First-principles data

Q: What does r2SCAN molecular dynamics give for the recoil ejection of Al from the surface of bare Al(100) slab (kick 25° from the outward normal at a random open azimuth to the Al atom, which has 8 Al-Al bonds to the surface and is outermost, 1.27 nm² cell at 0 K, one trajectory after a recoil of 5.666 eV)?
A: The force pulling the Al back (at 9.88 fs) is 0.76 eV/Å, the force pulling the Al back (at 18.82 fs) is 0.79 eV/Å, the force pulling the Al back (at 28.19 fs) is 0.91 eV/Å, the force pulling the Al back (at 38.02 fs) is 1.06 eV/Å, the force pulling the Al back (at 50.18 fs) is 1.17 eV/Å and the force pulling the Al back (at 61.33 fs) is 1.20 eV/Å.